First-principles data

HSE06 on r2SCAN geometries predicts that an O atom (bonded to 2 In and 1 Ga; 3.62 Å from the defect) at interstitial H (charge +1; as a hydroxyl; nearest metals Zn at 2.4 Å, Zn at 2.5 Å, Zn at 2.6 Å, In at 2.7 Å and Zn at 2.9 Å) in amorphous InGaZnO4 (remark: such values missed their lab check; a learned potential made the glass; includes a lasting rearrangement of the glass) has a quadrupole coupling C_Q of ¹⁷O of -4.87 MHz. r²SCAN gives a vacancy–F defect pair (V$_\text{Si}$–F$_\text{O}$) in α-quartz SiO$_{2}$ (charge -3, C1 symmetry, local vibrational mode: the only one found about its light atoms, mainly a stretch of Si-F, in a phonon gap) (remark: its lab check passed, but had no case like this; further local modes may be missing) a harmonic wavenumber of 962 cm-1 and a harmonic wavenumber (³⁰Si in place of ²⁸Si at a Si 1.57 Å from the defect's F) of 949 cm-1.